{"formula": "Ir4 La2 Sc1 Si3", "sg": "P4̄m2, tetragonal", "xc": "r2SCAN", "first-neighbor distance r(Ir–Si) [angstrom]": 2.43, "first-neighbor distance r(Sc–Ir) [angstrom]": 2.62, "first-neighbor distance r(La–Ir) [angstrom]": 3.16}
{"formula": "Mn1 Ni1 Ru1 Sn1", "sg": "F4̄3m, cubic", "xc": "r2SCAN", "first-neighbor distance r(Mn–Ni) [angstrom]": 2.66, "first-neighbor distance r(Ni–Sn) [angstrom]": 2.66, "first-neighbor distance r(Ru–Sn) [angstrom]": 2.66}
{"formula": "B2 Ca1 O5 Sr1", "sg": "Pbca, orthorhombic", "xc": "r2SCAN", "first-neighbor distance r(B–O) [angstrom]": 1.36, "first-neighbor distance r(Ca–O) [angstrom]": 2.30, "first-neighbor distance r(Sr–O) [angstrom]": 2.53}
{"formula": "P2 Pd2 Y1", "sg": "P4/nmm, tetragonal", "xc": "r2SCAN", "first-neighbor distance r(Pd–P) [angstrom]": 2.34, "first-neighbor distance r(Y–P) [angstrom]": 3.12}
{"formula": "Au4 Ba1 In1", "sg": "C2/m, monoclinic", "xc": "r2SCAN", "first-neighbor distance r(Au–In) [angstrom]": 2.72, "Au–Au nearest-neighbor distance [angstrom]": 2.78, "first-neighbor distance r(Ba–Au) [angstrom]": 3.24}
{"formula": "Co1 Hf6 N4", "sg": "Cmcm, orthorhombic", "xc": "r2SCAN", "first-neighbor distance r(Hf–N) [angstrom]": 2.24, "first-neighbor distance r(Co–Hf) [angstrom]": 2.54}
{"formula": "O6 Pt1 Rh1 Sr1", "sg": "P312, trigonal", "xc": "r2SCAN", "first-neighbor distance r(Rh–O) [angstrom]": 1.95, "first-neighbor distance r(Pt–O) [angstrom]": 1.98, "first-neighbor distance r(Sr–O) [angstrom]": 2.51}
{"formula": "Na2 O6 Ru1 Sc2", "sg": "C2/m, monoclinic", "xc": "r2SCAN", "first-neighbor distance r(Ru–O) [angstrom]": 2.03, "first-neighbor distance r(Sc–O) [angstrom]": 2.10, "first-neighbor distance r(Na–O) [angstrom]": 2.39}
{"formula": "Mg1 Pt1 Rh1", "sg": "Imma, orthorhombic", "xc": "r2SCAN", "Rh–Rh nearest-neighbor distance [angstrom]": 2.57, "first-neighbor distance r(Rh–Pt) [angstrom]": 2.60, "first-neighbor distance r(Mg–Pt) [angstrom]": 3.01}
{"formula": "Cu5 Ga1", "sg": "P6̄2m, hexagonal", "xc": "r2SCAN", "Cu–Cu nearest-neighbor distance [angstrom]": 2.55, "first-neighbor distance r(Cu–Ga) [angstrom]": 2.56}
{"formula": "Fe1 Ga1 Ru1 V1", "sg": "F4̄3m, cubic", "xc": "r2SCAN", "first-neighbor distance r(Fe–Ga) [angstrom]": 2.53, "first-neighbor distance r(V–Fe) [angstrom]": 2.53, "first-neighbor distance r(V–Ru) [angstrom]": 2.53}
{"formula": "N1 S3 Y4", "sg": "I4/mmm, tetragonal", "xc": "r2SCAN", "first-neighbor distance r(Y–N) [angstrom]": 2.35, "first-neighbor distance r(Y–S) [angstrom]": 2.69}
{"formula": "Ba2 Cd2 Sb4 Th1", "sg": "C2/m, monoclinic", "xc": "r2SCAN+rVV10", "first-neighbor distance r(Cd–Sb) [angstrom]": 2.84, "first-neighbor distance r(Th–Sb) [angstrom]": 3.18, "first-neighbor distance r(Ba–Sb) [angstrom]": 3.56}
{"formula": "Ag1 Am1 Ra1 Se3", "sg": "Cmcm, orthorhombic", "xc": "r2SCAN+rVV10", "first-neighbor distance r(Ag–Se) [angstrom]": 2.63, "first-neighbor distance r(Am–Se) [angstrom]": 2.91, "first-neighbor distance r(Ra–Se) [angstrom]": 3.31}
{"formula": "Fr5Br2Cl3", "sg": "C2/m", "xc": "r2SCAN+rVV10", "first-neighbor distance r(Fr–Cl) [angstrom]": 3.39, "first-neighbor distance r(Fr–Br) [angstrom]": 3.76}
{"formula": "La2Sn", "sg": "I4/mmm", "xc": "r2SCAN", "La–La nearest-neighbor distance [angstrom]": 3.11, "first-neighbor distance r(La–Sn) [angstrom]": 3.42}
{"formula": "Al1 Fe1 La1", "sg": "C2/m, monoclinic", "xc": "r2SCAN", "Fe–Fe nearest-neighbor distance [angstrom]": 2.46, "first-neighbor distance r(Fe–Al) [angstrom]": 2.52, "first-neighbor distance r(La–Fe) [angstrom]": 2.78}
{"formula": "Ca1 F8 K2 Np1", "sg": "I4̄m2, tetragonal", "xc": "r2SCAN+U", "first-neighbor distance r(Np–F) [angstrom]": 2.29, "first-neighbor distance r(Ca–F) [angstrom]": 2.42, "first-neighbor distance r(K–F) [angstrom]": 2.60}
{"formula": "Sc6AuP2Se3", "sg": "C2/m", "xc": "r2SCAN", "first-neighbor distance r(Sc–P) [angstrom]": 2.61, "first-neighbor distance r(Sc–Se) [angstrom]": 2.70, "first-neighbor distance r(Sc–Au) [angstrom]": 2.73}
{"formula": "LiCeTeSe", "sg": "R3m", "xc": "r2SCAN+rVV10", "first-neighbor distance r(Ce–Se) [angstrom]": 2.96, "first-neighbor distance r(Li–Te) [angstrom]": 2.97}
{"formula": "Bi1 Rh2 Te2", "sg": "P6₃/mmc, hexagonal", "xc": "r2SCAN+rVV10", "first-neighbor distance r(Rh–Te) [angstrom]": 2.65, "first-neighbor distance r(Bi–Rh) [angstrom]": 2.74}
{"formula": "Cs2 O12 Pu3 Y1", "sg": "C2/m, monoclinic", "xc": "r2SCAN", "first-neighbor distance r(Pu–O) [angstrom]": 1.89, "first-neighbor distance r(Y–O) [angstrom]": 2.22, "first-neighbor distance r(Cs–O) [angstrom]": 3.36}
{"formula": "Ag1 O4 Sr3", "sg": "P4/mmm, tetragonal", "xc": "r2SCAN", "first-neighbor distance r(Sr–O) [angstrom]": 2.34, "first-neighbor distance r(Ag–O) [angstrom]": 2.36}
{"formula": "F8 Sn1 Tc2", "sg": "C2/m, monoclinic", "xc": "r2SCAN+rVV10", "first-neighbor distance r(Tc–F) [angstrom]": 1.92, "first-neighbor distance r(Sn–F) [angstrom]": 2.44}
{"formula": "Al2 C1 Fe4", "sg": "I4₁/amd, tetragonal", "xc": "r2SCAN", "first-neighbor distance r(Fe–C) [angstrom]": 1.92, "first-neighbor distance r(Fe–Al) [angstrom]": 2.57}
{"formula": "Cl9 Hg2 Ni1 Rb3", "sg": "P3̄m1, trigonal", "xc": "r2SCAN+U+rVV10", "first-neighbor distance r(Ni–Cl) [angstrom]": 2.41, "first-neighbor distance r(Hg–Cl) [angstrom]": 2.62, "first-neighbor distance r(Rb–Cl) [angstrom]": 3.60}
{"formula": "Ca1 Cu1 Sc1 Se2 Te1", "sg": "Cmcm, orthorhombic", "xc": "r2SCAN", "first-neighbor distance r(Cu–Se) [angstrom]": 2.41, "first-neighbor distance r(Cu–Te) [angstrom]": 2.58, "first-neighbor distance r(Sc–Se) [angstrom]": 2.74, "first-neighbor distance r(Ca–Se) [angstrom]": 3.01}
{"formula": "Cu5Zn2Ga", "sg": "I4/mmm", "xc": "r2SCAN", "first-neighbor distance r(Cu–Zn) [angstrom]": 2.55, "Cu–Cu nearest-neighbor distance [angstrom]": 2.56, "first-neighbor distance r(Cu–Ga) [angstrom]": 2.56}
{"formula": "Pt1 Rh3", "sg": "C2/m, monoclinic", "xc": "r2SCAN", "Rh–Rh nearest-neighbor distance [angstrom]": 2.68, "first-neighbor distance r(Rh–Pt) [angstrom]": 2.71}
{"formula": "I5 K1 Sn2", "sg": "I4/mcm, tetragonal", "xc": "r2SCAN+rVV10", "first-neighbor distance r(Sn–I) [angstrom]": 2.99, "first-neighbor distance r(K–I) [angstrom]": 3.74}
{"formula": "ScZrNi2Sb2", "sg": "I-42d", "xc": "r2SCAN", "first-neighbor distance r(Zr–Ni) [angstrom]": 2.62, "first-neighbor distance r(Ni–Sb) [angstrom]": 2.64, "first-neighbor distance r(Sc–Ni) [angstrom]": 2.66}
{"formula": "TiNiAuZn", "sg": "F-43m", "xc": "r2SCAN", "first-neighbor distance r(Ni–Zn) [angstrom]": 2.65, "first-neighbor distance r(Ti–Au) [angstrom]": 2.65}